First-principles data

cubic ordered AlSb0.125As0.875 [No. 216], Te substitutional on Sb, atomically ordered alloy by DD-RSH-CAM + a hydrogenic model with r²SCAN's band mass (remark: this method missed its lab check) → transition level above valence band (+1/0) 1.75 eV, transition level below conduction band (+1/0) 0.03 eV
amorphous phase of In-Ga-Zn-O with 2:3:1 cation stoichiometry, 12 non-hydroxyl O atoms (those within 4 Å of the defect) at interstitial H (charge -1; as a hydroxyl; nearest metals Zn at 2.3 Å, Zn at 2.4 Å, In at 2.6 Å, Ga at 2.6 Å and Ga at 2.7 Å) by r2SCAN (remark: not checked against measurements; a learned potential made the glass; metals trap two of the electrons, and in HSE06 such forms are almost never as stable as charge +1; includes a lasting rearrangement of the glass; without the cell's charged background, about 0.2 eV higher per unit of positive charge) → mean initial-state O 1s binding-energy shift (relative to the same atoms without the defect) -0.07 eV
diffusion of the pair of substitutional S and a vacancy on Si sites along the (131) twin boundary in C54 TiSi2, with a the shortest axis and c the longest by RPBE (remark: not checked against measurements) → segregation energy from the same defect in bulk TiSi2 (negative if bound) -1.33 eV
Si at the Σ13 (510) symmetric tilt grain boundary about [001] in fcc Al, substitutional at the most compressed Al site, one solute per 1.22 nm² by r2SCAN (remark: this method missed its lab check) → segregation energy from a substitutional site in bulk Al (negative if bound) -0.44 eV
SiO2 (amorphous) with 2.1 × 10¹⁴ OSiMe3/cm² and 2.1 × 10¹⁴ OH/cm², etch step (*O)3Si(OSi(CH3)3) + HF(g) + H2O(g) → (*O)2SiF(OSi(CH3)3) + *OH + H2O(g) (HF breaking the Si-O back bond, with H2O as the proton's relay), initial coordination shell of the reacting Si: 4 O at 1.59, 1.61, 1.65 and 1.65 Å, scissile bond 1.61 Å, supercell area 1.45 nm² by HSE06-D3(BJ)//r²SCAN+rVV10 with a ωB97M-V cluster correction (remark: r2SCAN+rVV10 missed its lab check on barriers; one patch of a glass that a learned potential made; one site of one small amorphous model; the saddle covers only part of the step) → activation barrier (from the adsorbed state) 1.07 eV, transition-state energy (relative to the separated reactants) 0.03 eV, reverse barrier (from the adsorbed products) 0.56 eV
amorphous In-Ga oxide (In:Ga = 2:1), O atom (neighbours Ga at 1.81 Å (which has 4 O), Ga at 1.96 Å (5 O), In at 2.08 Å (6 O)), defect-free, quenched sample 1, 1 eV broadening, energy scale calibrated to ZnO's measured peak by r²SCAN with half a core hole (remark: not checked against measurements; a learned potential made the glass) → peak cross-section of the O K-edge absorption (1st of 2 peaks) 0.98 Mb, peak cross-section of the O K-edge absorption (2nd of 2 peaks) 1.08 Mb
(CH3)3CNH2 adsorbed on the Rh(111) surface with 1.9 preadsorbed EtCp ligands per nm², slab cell with a surface area of 1.57 nm² by rev-vdW-DF2 (remark: this method missed its lab check on clean surfaces) → adsorption energy (negative if bound) -1.16 eV
fluorinated monoclinic HfO2(001) surface with 7.6 bridging F atoms per nm², surface Hf atom (bonded to 4 O and 2 F, and to Br of the adsorbate; 0.9 Å below the adsorbate-free surface's top heavy atom) beside reacted HBr (split into Br (on Hf) and H (on O)), at a coverage of 0.95/nm² by PBEsol ΔSCF on r²SCAN+rVV10 geometries (remark: its lab check passed, but had no case like this; one of several forms of this termination; the surface is metastable, as it has a lower form; other products may be lower; less sure for a transition metal in a compound) → core-level Hf 4f7/2 binding-energy shift (relative to the substrate's own line) 0.43 eV